DFT results

When MoOCl4 adsorbed on a full inhibitor layer of trimethoxy(propyl)silane (bound by Si(nPr)(OMe)3 → SiC5H13O2* + CH2O* + ½ H2; 2.0 per nm²) on W (110), bare (in-plane cell area 1.48 nm²) is calculated with transition-state theory on optB88-vdW//r2SCAN+rVV10 (remark: not checked against measurements; each molecule is taken to wait as the bound ion; the adsorbed precursor is ionized, so this holds only at about one per cell; with estimated vibrations), the Arrhenius activation energy of molecular desorption (400 °C) is 2.65 eV, the log10 of the rate constant of molecular desorption in s⁻¹ (250 °C) is -9.0, the log10 of the rate constant of molecular desorption in s⁻¹ (400 °C) is -3.3 and the log10 of the rate constant of molecular desorption in s⁻¹ (550 °C) is 0.3.

We ran transition-state theory on r2SCAN+rVV10 on MoO2Cl2 adsorbed on a full inhibitor layer of ethanol (bound by EtOH + OH* → C2H5O* + H2O; 4.1 per nm²), less one molecule per cell, on OH-terminated amorphous TiO₂ (4.1 OH nm⁻²) (in-plane cell area 1.46 nm²) (remark: not checked against measurements; one patch of a glass that a learned potential made; with estimated vibrations) and found that its Arrhenius activation energy of molecular desorption (400 °C) is 1.48 eV, its log10 of the prefactor of molecular desorption in s⁻¹ (400 °C) is 17.9, its log10 of the rate constant of molecular desorption in s⁻¹ (250 °C) is 3.6, its log10 of the rate constant of molecular desorption in s⁻¹ (400 °C) is 6.8 and its log10 of the rate constant of molecular desorption in s⁻¹ (550 °C) is 8.8.

We ran transition-state theory on r2SCAN+rVV10 on MoCl5 adsorbed on a full inhibitor layer of bis(dimethylamino)dimethylsilane (bound by SiMe2(NMe2)2 + H* → SiC4H12N* + C2H7N; 1.9 per nm²), less one molecule per cell, on Ru(0001) surface covered by disordered RuO₂ with 3.8 OH/nm² (Ru native-oxide model) (in-plane cell area 1.57 nm²) (remark: not checked against measurements; its electronic state is in doubt; one patch of a glass that a learned potential made; with estimated vibrations) and found that its Arrhenius activation energy of molecular desorption (400 °C) is 3.21 eV, its log10 of the prefactor of molecular desorption in s⁻¹ (400 °C) is 19.0, its log10 of the rate constant of molecular desorption in s⁻¹ (250 °C) is -11.9, its log10 of the rate constant of molecular desorption in s⁻¹ (400 °C) is -5.0 and its log10 of the rate constant of molecular desorption in s⁻¹ (550 °C) is -0.6.

We ran transition-state theory on ωB97M-V//r2SCAN+rVV10 on (cyclopentadienyl)trimethoxohafnium adsorbed on a full inhibitor layer of bis(dimethylamino)dimethylsilane (bound by SiMe2(NMe2)2 + H* → SiC4H12N* + C2H7N; 1.7 per nm²) on amorphous HfO2 with 6.7 OH per nm² (1.19 nm² cell) (remark: not checked against measurements; one patch of a glass that a learned potential made; with estimated vibrations) and found that its Arrhenius activation energy of molecular desorption (250 °C) is 0.83 eV, its log10 of the rate constant of molecular desorption in s⁻¹ (150 °C) is 8.4, its log10 of the rate constant of molecular desorption in s⁻¹ (250 °C) is 10.3 and its log10 of the rate constant of molecular desorption in s⁻¹ (350 °C) is 11.6.

We ran transition-state theory on r2SCAN+rVV10 on tricarbonyl(trimethylenemethane)ruthenium adsorbed on a full inhibitor layer of HCOOH (bound by HCOOH → CHO2* + ½ H2; 5.6 per nm²), less one molecule per cell, on bare TiN(100) surface (in-plane cell area 1.78 nm²) (remark: not checked against measurements; with estimated vibrations) and found that its Arrhenius activation energy of molecular desorption (250 °C) is 1.05 eV, its log10 of the prefactor of molecular desorption in s⁻¹ (250 °C) is 19.3, its log10 of the rate constant of molecular desorption in s⁻¹ (150 °C) is 6.9, its log10 of the rate constant of molecular desorption in s⁻¹ (250 °C) is 9.3 and its log10 of the rate constant of molecular desorption in s⁻¹ (350 °C) is 10.9.

When MoO2Cl2 adsorbed on a full inhibitor layer of HCOOH (bound by HCOOH + OH* → CHO2* + H2O; 4.1 per nm²), less one molecule per cell, on OH-terminated amorphous SiO₂ (4.1 OH nm⁻²) (in-plane cell area 1.45 nm²) is calculated with transition-state theory on optB88-vdW//r2SCAN+rVV10 (remark: not checked against measurements; one patch of a glass that a learned potential made; the slab has a lower form; with estimated vibrations), the Arrhenius activation energy of molecular desorption (400 °C) is 1.06 eV, the log10 of the rate constant of molecular desorption in s⁻¹ (250 °C) is 7.8, the log10 of the rate constant of molecular desorption in s⁻¹ (400 °C) is 10.1 and the log10 of the rate constant of molecular desorption in s⁻¹ (550 °C) is 11.5.

When isopropoxodimethylaluminium adsorbed on OH-terminated amorphous Al₂O₃ (7.2 OH nm⁻²) (in-plane cell area 1.11 nm²) is calculated with transition-state theory on rev-vdW-DF2//r2SCAN+rVV10 (remark: not checked against measurements; includes a surface proton's move; one patch of a glass that a learned potential made; the slab has a lower form), the Arrhenius activation energy of molecular desorption (250 °C) is 2.15 eV, the log10 of the rate constant of molecular desorption in s⁻¹ (150 °C) is -4.4, the log10 of the rate constant of molecular desorption in s⁻¹ (250 °C) is 0.5, the log10 of the rate constant of molecular desorption in s⁻¹ (350 °C) is 3.8 and the log10 of the rate constant of molecular desorption in s⁻¹ (450 °C) is 6.2.

When RuO4 adsorbed on a full inhibitor layer of hexanethiol (bound by HexSH → C6H13S* + ½ H2; 5.7 per nm²) on bare Ru(0001) (1.57 nm² cell) is calculated with transition-state theory on optB88-vdW//r2SCAN+rVV10 (remark: not checked against measurements; each molecule is taken to wait as the bound ion; the adsorbed precursor is ionized, so this holds only at about one per cell; with estimated vibrations), the Arrhenius activation energy of molecular desorption (250 °C) is 1.00 eV, the log10 of the rate constant of molecular desorption in s⁻¹ (150 °C) is 3.4, the log10 of the rate constant of molecular desorption in s⁻¹ (250 °C) is 5.8 and the log10 of the rate constant of molecular desorption in s⁻¹ (350 °C) is 7.3.

We ran transition-state theory on r2SCAN+rVV10 on MoCl5 adsorbed on a full inhibitor layer of 1-hexyne (bound by BuCCH → C6H9* + ½ H2; 5.9 per nm²), less one molecule per cell, on bare Mo(110) (1.54 nm² cell) (remark: not checked against measurements; it binds more strongly between the inhibitors; the adsorbed precursor is ionized, so this holds only at about one per cell; with estimated vibrations) and found that its Arrhenius activation energy of molecular desorption (400 °C) is 1.26 eV, its log10 of the prefactor of molecular desorption in s⁻¹ (400 °C) is 16.8, its log10 of the rate constant of molecular desorption in s⁻¹ (250 °C) is 4.7, its log10 of the rate constant of molecular desorption in s⁻¹ (400 °C) is 7.4 and its log10 of the rate constant of molecular desorption in s⁻¹ (550 °C) is 9.1.

We ran transition-state theory on optB88-vdW//r2SCAN+rVV10 on Mo(CO)6 adsorbed on a full inhibitor layer of butylamine (bound by BuNH2 → C4H11N*; 1.7 per nm²), less one molecule per cell, on amorphous Si₃N₄ surface with 4.3 NH₂ nm⁻² and 4.3 NH nm⁻² (in-plane cell area 1.16 nm²) (remark: not checked against measurements; one patch of a glass that a learned potential made; the slab has a lower form; with estimated vibrations) and found that its Arrhenius activation energy of molecular desorption (250 °C) is 0.66 eV, its log10 of the rate constant of molecular desorption in s⁻¹ (150 °C) is 8.6, its log10 of the rate constant of molecular desorption in s⁻¹ (250 °C) is 10.1 and its log10 of the rate constant of molecular desorption in s⁻¹ (350 °C) is 11.1.

When (cyclopentadienyl)trimethoxohafnium adsorbed on Cu₂O(100) slab with 5.6 bridge-bonded OH per nm² (native Cu oxide model) (in-plane cell area 1.43 nm²) is calculated with transition-state theory on HSE06-D3(BJ)//r2SCAN+rVV10 (remark: not checked against measurements), the Arrhenius activation energy of molecular desorption (250 °C) is 1.22 eV, the log10 of the rate constant of molecular desorption in s⁻¹ (150 °C) is 7.0, the log10 of the rate constant of molecular desorption in s⁻¹ (250 °C) is 9.8, the log10 of the rate constant of molecular desorption in s⁻¹ (350 °C) is 11.7 and the log10 of the rate constant of molecular desorption in s⁻¹ (450 °C) is 13.0.

We ran transition-state theory on optB88-vdW//r2SCAN+rVV10 on tetrakis(dimethylamido)hafnium adsorbed on a full inhibitor layer of acetylacetone (enol) (bound by Hacac → C5H7O2* + ½ H2; 2.7 per nm²), less one molecule per cell, on Cu (111), bare (in-plane cell area 1.48 nm²) (remark: not checked against measurements; the inhibitors move aside, over an unknown barrier; with estimated vibrations) and found that its Arrhenius activation energy of molecular desorption (250 °C) is 1.10 eV, its log10 of the rate constant of molecular desorption in s⁻¹ (150 °C) is 9.2 and its log10 of the rate constant of molecular desorption in s⁻¹ (250 °C) is 11.7.

When MoCl5 adsorbed on Ta (110), bare (in-plane cell area 1.23 nm²) is calculated with transition-state theory on rev-vdW-DF2//r2SCAN+rVV10 (remark: this method missed its lab check on desorption; a lower, reacted state exists), the Arrhenius activation energy of molecular desorption (250 °C) is 7.66 eV, the log10 of the rate constant of molecular desorption in s⁻¹ (150 °C) is -72.3, the log10 of the rate constant of molecular desorption in s⁻¹ (250 °C) is -54.9, the log10 of the rate constant of molecular desorption in s⁻¹ (350 °C) is -43.1 and the log10 of the rate constant of molecular desorption in s⁻¹ (450 °C) is -34.5.

When bis(ethylcyclopentadienyl)ruthenium adsorbed on a full inhibitor layer of butanethiol (bound by BuSH + OH* → C4H9S* + H2O; 5.2 per nm²) on amorphous InGaZnO4 with 6.9 OH per nm² (1.16 nm² cell) is calculated with transition-state theory on optB88-vdW//r2SCAN+rVV10 (remark: not checked against measurements; one patch of a glass that a learned potential made; the slab has a lower form; with estimated vibrations), the Arrhenius activation energy of molecular desorption (250 °C) is 0.86 eV, the log10 of the rate constant of molecular desorption in s⁻¹ (150 °C) is 7.9, the log10 of the rate constant of molecular desorption in s⁻¹ (250 °C) is 9.9 and the log10 of the rate constant of molecular desorption in s⁻¹ (350 °C) is 11.2.

When MoCl5 adsorbed on a full inhibitor layer of acetylacetone (enol) (bound by Hacac + OH* → C5H7O2* + H2O; 3.0 per nm²), less one molecule per cell, on hydroxylated m-ZrO₂(1̄11) slab carrying 4.5 bridging OH per nm² (in-plane cell area 1.33 nm²) is calculated with transition-state theory on rev-vdW-DF2//r2SCAN+rVV10 (remark: not checked against measurements; the reference layer relaxed to a lower form; with estimated vibrations), the Arrhenius activation energy of molecular desorption (400 °C) is 0.52 eV, the log10 of the rate constant of molecular desorption in s⁻¹ (250 °C) is 11.5 and the log10 of the rate constant of molecular desorption in s⁻¹ (400 °C) is 12.7.